First-principles data

Crystal  Space group  System  experiment  Method  Remark  Result
Ge3Si  R3m  -  -  PBEsol  -  bulk modulus B0 74 GPa
CsAg2Cl3  Immm  -  -  GAM  -  reciprocal of the direction-averaged inverse hole effective mass 1.287 m0; Voigt–Reuss–Hill shear modulus 7.32 GPa; Young's modulus (Voigt–Reuss–Hill average) 19.81 GPa; Poisson's ratio (Voigt–Reuss–Hill average) 0.354; longitudinal wave velocity of the polycrystalline aggregate 2.816 km s⁻¹
Sc2HfNbGe2  P-4m2  -  -  HSE06  -  mean atomic volume 20 Å^3/atom
Mg2La3Ag  P4/mmm  -  -  PET-OMat-S (machine-learned potential)  -  bulk modulus B0 37 GPa
IrAl7  Cmmm  -  -  HSE06  -  DOS within ~0.2 eV of EF 0.285 states/eV per atom
Cs2NiPdCoS4  C2/m  -  -  N12  -  mean atomic volume 25 Å^3/atom
ordered Ga0.5Al0.5N  Pmc2_1  -  -  DD-RSH-CAM  -  calculated minimum direct band gap 4.977 eV
Cr2IrRh  P4/mmm  -  -  HSE06  doubtful: the cell and its end members may not have kept one structure  alloy formation enthalpy from the P4/mmm parent compounds CrRh and CrIr -7.804 meV atom⁻¹
CaZnSSe  Pmm2  -  -  PET-OMat-S (machine-learned potential)  -  bulk modulus B0 45 GPa
Ta7Pt  I4/mmm  -1.5% uniaxial deformation along [100], cell otherwise fixed  -  EAM (force field)  -  strain energy Es 3.652 meV atom⁻¹; uniaxial stress σ (positive in tension) -4.412 GPa
trigonal Se  -  -2% equibiaxial strain in (0001)  unstrained Se (P3121): band gap 1.8 eV (298 K)  HSE06+D3(BJ)  -  calculated bandgap 1.4 eV
TaNbVW  F-43m  -  -  r2SCAN  -  calculated bandgap 0.0 eV
Ca2RuIrGaSi  Pmm2  -  -  rev-vdW-DF2  -  ΔEf -0.6 eV per atom
Ga6NP5  Pmm2  -  -  PBEsol  without LO-TO splitting  highest phonon wavenumber at q = 0 (without LO–TO splitting) 562 cm^-1
ScZrZn6  P-6m2  keeping the YZrZn6 lattice  -  PBEsol  -  DOS within ~0.2 eV of EF 0.451 states/eV per atom
WRuCu2  Ama2  -  -  SevenNet-l3i5 (machine-learned potential)  -  wavenumber of the lowest-lying optical phonon at the Brillouin zone centre (negative if imaginary) 55.34 cm^-1